Calculated properties

Within LDA, rock salt CuH is found to have a B0 of 173 GPa. Measurements on CuH (P63mc) find a bulk modulus of 72.5 GPa (298 K, DAC XRD compression).
Zn3MgSTe3 (R3m) was studied in rMGGAC, where its calculated band-gap energy equals 1.64 eV.
Within PBEsol, TiRhAuSn (F-43m) (remark: doubtful: the cell is unstable against strain in DFT) is found to have a C11 of 132.3 GPa, a C12 of 188.5 GPa and a C44 of -26.18 GPa.
Within r2SCAN+D3(BJ), Sc2S3 (Fddd) (at a pressure of 1.5 GPa) (remark: doubtful) is found to have an electron effective mass m* of 0.44 m_0.
Within r2SCAN, Pb5Ge3O8 (I4mm) is found to have an electron effective mass m* of 0.36 m_0.
GaIn3N2As2 (Pmm2) was studied in HSE06, where its mean density of states in a window of roughly ±0.2 eV centred on EF equals 0.085 states/eV per atom.
Within revPBE0, TiMn2ZnO6 (R3) (+1.5% biaxial (0001) strain at constant perpendicular cell length) is found to have a largest local spin magnetic moment μ_spin of 4.366 μ_B.
VS2 (Pa-3) (spins parallel) was studied in HSE06, where its total magnetic moment per atom equals 1.00 μB/atom.